Li4SrP2 (R-3m) (temperature: 300, mass of: Sr, mass: 31.0) was studied in Boltzmann equation in r2SCAN+rVV10, with Sr's mass set to 31 (remark: relaxed again to a volume 8% larger than its try's), where its average lattice thermal conductivity at 300 K (BTE, r2SCAN) with the atomic mass of one element changed equals 5.22 W m⁻¹ K⁻¹, its lattice thermal conductivity along the most conductive direction at 300 K (BTE, r2SCAN, atomic mass of one element changed) equals 5.70 W m⁻¹ K⁻¹, its minimum over directions of the lattice thermal conductivity κl at 300 K from r2SCAN Boltzmann transport with mass substitution on one element equals 4.27 W m⁻¹ K⁻¹, its lattice thermal conductivity anisotropy κ_max/κ_min at 300 K with one element's mass changed (BTE, r2SCAN) equals 1.33, its isotopically pure average lattice thermal conductivity at 300 K (r2SCAN, BTE, one element's mass changed) equals 5.30 W m⁻¹ K⁻¹ and its average frequency-normalised phonon broadening at 300 K from Boltzmann transport in r2SCAN with a modified mass for one element equals 1.91 %. Within Boltzmann equation in r2SCAN, with Cu's mass set to 300, CuInSiS4 (I-4) (temperature: 300, mass of: Cu, mass: 300.0) is found to have an average lattice thermal conductivity at 300 K (BTE, r2SCAN) with the atomic mass of one element changed of 3.18 W m⁻¹ K⁻¹, a lattice thermal conductivity along the most conductive direction at 300 K (BTE, r2SCAN, atomic mass of one element changed) of 3.54 W m⁻¹ K⁻¹, a minimum over directions of the lattice thermal conductivity κl at 300 K from r2SCAN Boltzmann transport with mass substitution on one element of 3.00 W m⁻¹ K⁻¹, a lattice thermal conductivity anisotropy κ_max/κ_min at 300 K with one element's mass changed (BTE, r2SCAN) of 1.18, an isotopically pure average lattice thermal conductivity at 300 K (r2SCAN, BTE, one element's mass changed) of 3.21 W m⁻¹ K⁻¹ and an average frequency-normalised phonon broadening at 300 K from Boltzmann transport in r2SCAN with a modified mass for one element of 2.03 %. Within Boltzmann equation in r2SCAN, with Sn's mass set to 28.1, Cu3Ga3SnSe8 (P-4) (temperature: 300, mass of: Sn, mass: 28.1) is found to have an average lattice thermal conductivity at 300 K (BTE, r2SCAN) with the atomic mass of one element changed of 5.22 W m⁻¹ K⁻¹, a lattice thermal conductivity along the most conductive direction at 300 K (BTE, r2SCAN, atomic mass of one element changed) of 5.42 W m⁻¹ K⁻¹, a minimum over directions of the lattice thermal conductivity κl at 300 K from r2SCAN Boltzmann transport with mass substitution on one element of 4.83 W m⁻¹ K⁻¹, a lattice thermal conductivity anisotropy κ_max/κ_min at 300 K with one element's mass changed (BTE, r2SCAN) of 1.12, an isotopically pure average lattice thermal conductivity at 300 K (r2SCAN, BTE, one element's mass changed) of 5.29 W m⁻¹ K⁻¹ and an average frequency-normalised phonon broadening at 300 K from Boltzmann transport in r2SCAN with a modified mass for one element of 1.54 %. Within Boltzmann equation in r2SCAN+rVV10, with S's mass set to 79, MgCd2S3 (Cmc21) (temperature: 300, mass of: S, mass: 79.0) is found to have an average lattice thermal conductivity at 300 K (BTE, r2SCAN) with the atomic mass of one element changed of 5.10 W m⁻¹ K⁻¹, a lattice thermal conductivity along the most conductive direction at 300 K (BTE, r2SCAN, atomic mass of one element changed) of 5.59 W m⁻¹ K⁻¹, a minimum over directions of the lattice thermal conductivity κl at 300 K from r2SCAN Boltzmann transport with mass substitution on one element of 4.64 W m⁻¹ K⁻¹, a lattice thermal conductivity anisotropy κ_max/κ_min at 300 K with one element's mass changed (BTE, r2SCAN) of 1.21, an isotopically pure average lattice thermal conductivity at 300 K (r2SCAN, BTE, one element's mass changed) of 5.19 W m⁻¹ K⁻¹ and an average frequency-normalised phonon broadening at 300 K from Boltzmann transport in r2SCAN with a modified mass for one element of 1.23 %. Within Boltzmann equation in r2SCAN+rVV10, with Hg's mass set to 112.4, Mg2HgSe3 (Cc) (temperature: 300, mass of: Hg, mass: 112.4) is found to have an average lattice thermal conductivity at 300 K (BTE, r2SCAN) with the atomic mass of one element changed of 1.62 W m⁻¹ K⁻¹, a lattice thermal conductivity along the most conductive direction at 300 K (BTE, r2SCAN, atomic mass of one element changed) of 1.82 W m⁻¹ K⁻¹, a minimum over directions of the lattice thermal conductivity κl at 300 K from r2SCAN Boltzmann transport with mass substitution on one element of 1.47 W m⁻¹ K⁻¹, a lattice thermal conductivity anisotropy κ_max/κ_min at 300 K with one element's mass changed (BTE, r2SCAN) of 1.24, an isotopically pure average lattice thermal conductivity at 300 K (r2SCAN, BTE, one element's mass changed) of 1.64 W m⁻¹ K⁻¹ and an average frequency-normalised phonon broadening at 300 K from Boltzmann transport in r2SCAN with a modified mass for one element of 2.54 %. Within Boltzmann equation in r2SCAN+rVV10, with S's mass set to 204.2, germanium disulfide (Ibam) (temperature: 300, mass of: S, mass: 204.2) is found to have an average lattice thermal conductivity at 300 K (BTE, r2SCAN) with the atomic mass of one element changed of 3.83 W m⁻¹ K⁻¹, a lattice thermal conductivity along the most conductive direction at 300 K (BTE, r2SCAN, atomic mass of one element changed) of 10.61 W m⁻¹ K⁻¹, a minimum over directions of the lattice thermal conductivity κl at 300 K from r2SCAN Boltzmann transport with mass substitution on one element of 0.39 W m⁻¹ K⁻¹, a lattice thermal conductivity anisotropy κ_max/κ_min at 300 K with one element's mass changed (BTE, r2SCAN) of 27.41, an isotopically pure average lattice thermal conductivity at 300 K (r2SCAN, BTE, one element's mass changed) of 4.04 W m⁻¹ K⁻¹ and an average frequency-normalised phonon broadening at 300 K from Boltzmann transport in r2SCAN with a modified mass for one element of 1.95 %. In5SnAs3Te (P1) (temperature: 300, mass of: As, mass: 121.8) was studied in Boltzmann equation in r2SCAN+rVV10, with As's mass set to 121.8 (remark: without scattering by electrons), where its average lattice thermal conductivity at 300 K (BTE, r2SCAN) with the atomic mass of one element changed equals 6.32 W m⁻¹ K⁻¹, its lattice thermal conductivity along the most conductive direction at 300 K (BTE, r2SCAN, atomic mass of one element changed) equals 6.51 W m⁻¹ K⁻¹, its minimum over directions of the lattice thermal conductivity κl at 300 K from r2SCAN Boltzmann transport with mass substitution on one element equals 6.13 W m⁻¹ K⁻¹, its lattice thermal conductivity anisotropy κ_max/κ_min at 300 K with one element's mass changed (BTE, r2SCAN) equals 1.06, its isotopically pure average lattice thermal conductivity at 300 K (r2SCAN, BTE, one element's mass changed) equals 6.35 W m⁻¹ K⁻¹ and its κL along a at 300 K (BTE, r2SCAN, one element's mass modified) equals 6.42 W m⁻¹ K⁻¹. Within Boltzmann equation in r2SCAN, with Cl's mass set to 79.9, SmMoO4Cl (C2/m) (temperature: 300, mass of: Cl, mass: 79.9) is found to have an average lattice thermal conductivity at 300 K (BTE, r2SCAN) with the atomic mass of one element changed of 1.87 W m⁻¹ K⁻¹, a lattice thermal conductivity along the most conductive direction at 300 K (BTE, r2SCAN, atomic mass of one element changed) of 2.44 W m⁻¹ K⁻¹, a minimum over directions of the lattice thermal conductivity κl at 300 K from r2SCAN Boltzmann transport with mass substitution on one element of 1.41 W m⁻¹ K⁻¹, a lattice thermal conductivity anisotropy κ_max/κ_min at 300 K with one element's mass changed (BTE, r2SCAN) of 1.73, an isotopically pure average lattice thermal conductivity at 300 K (r2SCAN, BTE, one element's mass changed) of 1.88 W m⁻¹ K⁻¹ and an average frequency-normalised phonon broadening at 300 K from Boltzmann transport in r2SCAN with a modified mass for one element of 4.42 %. Within Boltzmann equation in r2SCAN+rVV10, with Ca's mass set to 24.3, CaMgZnAs2 (P3m1) (temperature: 300, mass of: Ca, mass: 24.3) is found to have an average lattice thermal conductivity at 300 K (BTE, r2SCAN) with the atomic mass of one element changed of 4.74 W m⁻¹ K⁻¹, a lattice thermal conductivity along the most conductive direction at 300 K (BTE, r2SCAN, atomic mass of one element changed) of 5.24 W m⁻¹ K⁻¹, a minimum over directions of the lattice thermal conductivity κl at 300 K from r2SCAN Boltzmann transport with mass substitution on one element of 3.74 W m⁻¹ K⁻¹, a lattice thermal conductivity anisotropy κ_max/κ_min at 300 K with one element's mass changed (BTE, r2SCAN) of 1.40, an isotopically pure average lattice thermal conductivity at 300 K (r2SCAN, BTE, one element's mass changed) of 4.82 W m⁻¹ K⁻¹ and an average frequency-normalised phonon broadening at 300 K from Boltzmann transport in r2SCAN with a modified mass for one element of 1.43 %. Within Boltzmann equation in r2SCAN, with Cu's mass set to 7, CuTaO3 (R-3c) (temperature: 300, mass of: Cu, mass: 7.0) is found to have an average lattice thermal conductivity at 300 K (BTE, r2SCAN) with the atomic mass of one element changed of 6.35 W m⁻¹ K⁻¹, a lattice thermal conductivity along the most conductive direction at 300 K (BTE, r2SCAN, atomic mass of one element changed) of 6.97 W m⁻¹ K⁻¹, a minimum over directions of the lattice thermal conductivity κl at 300 K from r2SCAN Boltzmann transport with mass substitution on one element of 6.04 W m⁻¹ K⁻¹, a lattice thermal conductivity anisotropy κ_max/κ_min at 300 K with one element's mass changed (BTE, r2SCAN) of 1.15, an isotopically pure average lattice thermal conductivity at 300 K (r2SCAN, BTE, one element's mass changed) of 6.35 W m⁻¹ K⁻¹ and an average frequency-normalised phonon broadening at 300 K from Boltzmann transport in r2SCAN with a modified mass for one element of 4.98 %. CuAl2AsSe2 (I-4m2) (temperature: 300, mass of: Al, mass: 70.0) was studied in Boltzmann equation in r2SCAN, with Al's mass set to 70, where its average lattice thermal conductivity at 300 K (BTE, r2SCAN) with the atomic mass of one element changed equals 8.73 W m⁻¹ K⁻¹, its lattice thermal conductivity along the most conductive direction at 300 K (BTE, r2SCAN, atomic mass of one element changed) equals 10.20 W m⁻¹ K⁻¹, its minimum over directions of the lattice thermal conductivity κl at 300 K from r2SCAN Boltzmann transport with mass substitution on one element equals 5.79 W m⁻¹ K⁻¹, its lattice thermal conductivity anisotropy κ_max/κ_min at 300 K with one element's mass changed (BTE, r2SCAN) equals 1.76, its isotopically pure average lattice thermal conductivity at 300 K (r2SCAN, BTE, one element's mass changed) equals 8.80 W m⁻¹ K⁻¹ and its average frequency-normalised phonon broadening at 300 K from Boltzmann transport in r2SCAN with a modified mass for one element equals 1.56 %. AgMgInTe3 (Cm) (temperature: 300, mass of: Ag, mass: 63.5) was studied in Boltzmann equation in r2SCAN+rVV10, with Ag's mass set to 63.5, where its average lattice thermal conductivity at 300 K (BTE, r2SCAN) with the atomic mass of one element changed equals 2.15 W m⁻¹ K⁻¹, its lattice thermal conductivity along the most conductive direction at 300 K (BTE, r2SCAN, atomic mass of one element changed) equals 2.44 W m⁻¹ K⁻¹, its minimum over directions of the lattice thermal conductivity κl at 300 K from r2SCAN Boltzmann transport with mass substitution on one element equals 1.96 W m⁻¹ K⁻¹, its lattice thermal conductivity anisotropy κ_max/κ_min at 300 K with one element's mass changed (BTE, r2SCAN) equals 1.25, its isotopically pure average lattice thermal conductivity at 300 K (r2SCAN, BTE, one element's mass changed) equals 2.16 W m⁻¹ K⁻¹ and its average frequency-normalised phonon broadening at 300 K from Boltzmann transport in r2SCAN with a modified mass for one element equals 2.78 %.